Computed values

Cu2PS4 (space group I-42m)
functional: DFT-HSE06
remark: doubtful: it relaxed to a cell whose proportions differ from the given one's by over 8%
elastic stiffness constant C33: 61.67 GPa
elastic stiffness constant C44: 16.06 GPa
Voigt-Reuss-Hill Poisson ratio ν_VRH: 0.339
polycrystalline P-wave velocity: 4.492 km s⁻¹
speed of sound (shear waves, polycrystal): 2.218 km s⁻¹
θD from the mean sound velocity: 273.2 K

trigonal ScCu2GaO4 (space group P-3m1)
functional: DFT-PBEsol
elastic stiffness constant C33: 440.8 GPa
elastic stiffness constant C44: 22.91 GPa
Voigt-Reuss-Hill Poisson ratio ν_VRH: 0.353
polycrystalline P-wave velocity: 6.402 km s⁻¹
speed of sound (shear waves, polycrystal): 3.053 km s⁻¹
θD from the mean sound velocity: 449.2 K